Computed values

Crystal  Space group  Case  Functional  Remark  Result
freestanding HfO2 membrane with (111) faces and 5 cation layers, derived from the polar oIII polymorph (Pca2_1)  -  polar axis: c, adsorbed H2O: 4 per face, cell area: 45 Å²  LDA on r2SCAN+rVV10 geometries  the same calculation in r2SCAN+rVV10 missed its lab check; includes the effect of the field from its faces' net charge  ΔE per adsorbed H2O with respect to the clean film (negative when adsorption is favored) -1.578 eV
alpha-Al2O3  R-3c, rhombohedral  point defect Nb_Al, +2 charge state, 1 × 10²⁰ defects per cm³, excluding phonon scattering by free carriers  r2SCAN + T-matrix and Boltzmann transport  this method missed its lab check on dopants that give free carriers; the defect's scattering is probably a little low  average phonon-defect scattering rate at 2 THz 1.3 ns⁻¹; average phonon-defect scattering rate at 3 THz 13 ns⁻¹; average phonon-defect scattering rate at 4 THz 220 ns⁻¹; average phonon-defect scattering rate at 6 THz 130 ns⁻¹; average phonon-defect scattering rate at 8 THz 140 ns⁻¹; average phonon-defect scattering rate at 12 THz 180 ns⁻¹
the reaction Mo(NH3)Cl3* → Mo(HCl)(NH2)Cl2* on Mo/N-terminated β-Mo2N(001)  -  -  harmonic transition-state theory on rev-vdW-DF2  this method missed its lab check on barriers; the surface itself rearranges; the barrier may be far too high, as the path may not begin at the reactant's lowest pose; only an estimate, as no saddle converged  log10 k_f(200 °C) in s⁻¹ -2.7; log10 k_f(300 °C) in s⁻¹ 0.1; log10 k_f(400 °C) in s⁻¹ 2.1; 300 °C reverse rate constant, log10(k/s⁻¹) 10.0
parallel-oriented WS2 bilayer during a lateral shift of its top layer from AbA BcB to AbA CaC stacking  -  atomic planes listed from the bottom, A/B/C for anions and a/b/c for cations  optB86b-vdW  not checked against measurements; sensitive to the choice of valence shells  binding energy per area between adjacent layers 24.77 meV/Å^2; potential energy barrier for sliding one layer over the other 14.55 meV per unit cell; area-normalised energy barrier to interlayer sliding 1.674 meV/Å^2; theoretical shear strength for interlayer slip 463 MPa